First-principles data

Task: estimate the DFT (LDA) result for Bi6O8Se [R-3].
Answer: computed smallest valence-to-conduction band gap at the same k-point 1.995 eV

Q: What does DFT-r2SCAN give for In2GaP3 [P-4m2]?
A: The volume per atom is 23.8 A^3/atom.